BaZnS2 (Pnma, no. 62), temperature: 600, bands: hse06, doping: 19 | Boltzmann transport at a constant relaxation time (r2SCAN's bands fitted to HSE06's, with spin-orbit coupling) | Seebeck coefficient with 10¹⁹ holes per cm³ at 600 K from the bands alone: 415 μV/K | conductivity mass with 10¹⁹ holes per cm³ at 600 K: 0.79 mₑ | complexity factor with 10¹⁹ holes per cm³ at 600 K: 2.0 | peak power factor with holes at 600 K for 10 fs: 20.5 μW/(cm K²) | peak power factor with holes at 600 K for 10 fs along the best axis: 51.7 μW/(cm K²) | ratio of the best axis's peak power factor with holes at 600 K to the worst axis's at that doping: 18.9
K3LiIrO4 (C2/c) | r2SCAN | energy of formation: -1.51 eV/atom
(201)-oriented HfMoO4 surface (C2/m, no. 12) | PBEsol | work function: 5.15 eV
InGaTe3 (Cc) | r2SCAN | volume: 34.7 Å³/atom
Gd2Ni2In (Cmmm, no. 65) | r2SCAN | shear modulus: 37 GPa | Young's modulus: 96 GPa
wurtzite MgSe (P63mc) | r2SCAN+rVV10 | Debye mean of the sound speeds: 2.54 km/s | highest sound speed in any direction: 4.83 km/s | lowest sound speed in any direction: 2.17 km/s | acoustic impedance of a polycrystal: 15.5 MRayl | least lattice thermal conductivity at 300 K by Cahill's model: 0.55 W/(m K)
stannite CuZn2GaSe4 (I-42m) | HSE06 | complexity factor of the electrons in HSE06: 0.9 | electron mass in HSE06, in the lightest direction: 0.13 mₑ | electron mass in HSE06, in the heaviest direction: 0.14 mₑ | least vertical distance from the electrons' band to the next, near its edge, in HSE06: 1.36 eV | assured complexity factor of the electrons in HSE06: 0.9 | assured density-of-states mass of the electrons in HSE06: 0.13 mₑ
RbScPo2 (R-3m, no. 166) | HSE06 | energy of formation: -1.19 eV/atom
AgMg2AlTe4 (I-4, no. 82) | HSE06 | calculated least direct gap: 2.47 eV | calculated band gap with spin-orbit coupling: 2.23 eV | density: 4.46 g/cm³ | energy above competing phases: 11 meV/atom
TlBrF (Pm, no. 6) | r2SCAN's bands fitted to HSE06's (with spin-orbit coupling) | band gap of the bands used, in HSE06 with spin-orbit coupling: 2.62 eV
AsHS2 (Cc, no. 9) | r2SCAN | calculated band gap: 1.88 eV
Ca4CdO5 (I4/m, no. 87), temperature: 300, mass of: Cd, mass: 65.4 | Boltzmann equation in PET-MAD, on a structure that the potential relaxed and DFT didn't, with Cd's mass set to 65.4 | mean lattice thermal conductivity at 300 K by the Boltzmann equation in a learned potential, with one element's mass changed: 9.16 W/(m K) | lattice thermal conductivity in its best direction at 300 K by the Boltzmann equation in a learned potential, with one element's mass changed: 9.60 W/(m K) | lattice thermal conductivity in its worst direction at 300 K by the Boltzmann equation in a learned potential, with one element's mass changed: 8.94 W/(m K) | ratio of the best direction's lattice thermal conductivity to the worst's at 300 K by the Boltzmann equation in a learned potential, with one element's mass changed: 1.07 | mean lattice thermal conductivity with one isotope of each element at 300 K by the Boltzmann equation in a learned potential, with one element's mass changed: 9.26 W/(m K) | mean width of the phonons, as a share of their frequency, at 300 K by the Boltzmann equation in a learned potential, with one element's mass changed: 2.55 %
(001)-oriented Pr3Mo2N6 surface (I4/mmm, no. 139) | r2SCAN | surface energy: 1.28 J/m2
NiCu3 (Pm-3m, no. 221) | r2SCAN | net moment: 0.00 μB/atom
Zn2SiO4 (I-42d, no. 122) | r2SCANh | energy of formation: -2.28 eV/atom; vs measured: Zn2SiO4 (R-3): formation enthalpy = -1643.1 kJ/mol (298 K)
CaPd8 (I4/mmm), (110) surface | r2SCAN | surface energy: 1.44 J/m2